According to r²SCAN+rVV10, tetragonal LaOF(001) grown on cubic Fe(100) (remark: this method missed its lab check) has an out-of-plane static ε_r of the film of 10.7.